First-principles data

Calculations on the 99Ru Mössbauer spectrum of InPdRu2Sc4 [R-3m, No. 166] with DFT-r2SCAN yield a Ru IS vs. Ru metal of -0.04 mm/s, an eQV_zz(Ru) of -0.09 mm/s, a Vzz at the Ru nucleus of -1.10 ×10²¹ V/m² and a Ru-site field-gradient asymmetry parameter of 0.00.
Calculations on the 99Ru Mössbauer spectrum of Ir4RuMn [Pmmm, No. 47] with DFT-r2SCAN yield a Ru IS vs. Ru metal of -0.15 mm/s, an eQV_zz(Ru) of 0.16 mm/s, a Vzz at the Ru nucleus of 2.09 ×10²¹ V/m² and a Ru-site field-gradient asymmetry parameter of 0.58.
With DFT-r2SCAN, we obtain for the 99Ru Mössbauer spectrum of RuCo3Sr2Ge4 [P-4m2, No. 115] a Ru IS vs. Ru metal of -0.38 mm/s, an eQV_zz(Ru) of 0.25 mm/s, a Vzz at the Ru nucleus of 3.19 ×10²¹ V/m² and a Ru-site field-gradient asymmetry parameter of 0.07.
With DFT-r2SCAN, we obtain for the 99Ru Mössbauer spectrum of RuCdBa2O6 [C2/m, No. 12] a Ru IS vs. Ru metal of 0.29 mm/s, an eQV_zz(Ru) of 0.03 mm/s, a Vzz at the Ru nucleus of 0.37 ×10²¹ V/m² and a Ru-site field-gradient asymmetry parameter of 0.52.
Calculations on the 99Ru Mössbauer spectrum of In3Ru2Y2 [C2/m, No. 12] with DFT-r2SCAN yield a Ru IS vs. Ru metal of -0.36 mm/s, an eQV_zz(Ru) of -0.63 mm/s, a Vzz at the Ru nucleus of -8.07 ×10²¹ V/m² and a Ru-site field-gradient asymmetry parameter of 0.86.
With DFT-r2SCAN, we obtain for the 99Ru Mössbauer spectrum of RuNi3La4Si4 [P-4m2, No. 115] a Ru IS vs. Ru metal of -0.17 mm/s, an eQV_zz(Ru) of -0.59 mm/s, a Vzz at the Ru nucleus of -7.56 ×10²¹ V/m² and a Ru-site field-gradient asymmetry parameter of 0.00.
Calculations on the 99Ru Mössbauer spectrum of W8Ru [I4/mmm] with DFT-r2SCAN yield a Ru IS vs. Ru metal of -0.07 mm/s, an eQV_zz(Ru) of 0.52 mm/s, a Vzz at the Ru nucleus of 6.69 ×10²¹ V/m² and a Ru-site field-gradient asymmetry parameter of 0.00.
Calculations on the 99Ru Mössbauer spectrum of V2CrRu [Fm-3m] with DFT-r2SCAN yield a Ru IS vs. Ru metal of 0.25 mm/s and an eQV_zz(Ru) of 0.00 mm/s.
Calculations on the 99Ru Mössbauer spectrum of Ru2La2Si2B [C2/m, No. 12] with DFT-r2SCAN yield a Ru IS vs. Ru metal of -0.09 mm/s, an eQV_zz(Ru) of 0.17 mm/s, a Vzz at the Ru nucleus of 2.22 ×10²¹ V/m² and a Ru-site field-gradient asymmetry parameter of 0.75.
With DFT-r2SCAN, we obtain for the 99Ru Mössbauer spectrum of Ru3MnY2 [R-3m, No. 166] a Ru IS vs. Ru metal of 0.12 mm/s, an eQV_zz(Ru) of -0.23 mm/s, a Vzz at the Ru nucleus of -3.03 ×10²¹ V/m² and a Ru-site field-gradient asymmetry parameter of 0.16.
With r2SCAN+rVV10, we obtain for the 99Ru Mössbauer spectrum of Ba3Ru2O7 [Cmmm] a Ru IS vs. Ru metal of -0.35 mm/s, an eQV_zz(Ru) of 0.21 mm/s, a Vzz at the Ru nucleus of 2.73 ×10²¹ V/m² and a Ru-site field-gradient asymmetry parameter of 0.19.
Calculations on the 99Ru Mössbauer spectrum of AlRuMg2 [P4mm, No. 99] with DFT-r2SCAN yield a Ru IS vs. Ru metal of -0.45 mm/s, an eQV_zz(Ru) of 0.48 mm/s, a Vzz at the Ru nucleus of 6.20 ×10²¹ V/m² and a Ru-site field-gradient asymmetry parameter of 0.00.